Computed values

Q: What does DFT (LDA) give for the (11-20) surface of Ta2NbWC2 [P3m1] (9.3 Å film) (remark: doubtful: it includes the strain energy of another functional's geometry)?
A: The specific surface energy is 3.82 J/m².

Task: estimate the DFT-PBEsol result for a neutral interstitial C atom (C_i) in LaFeRuGe2 [I-4m2] (25-atom simulation cell).
Answer: DOS within ~0.4 eV of EF 0.661 states/eV per atom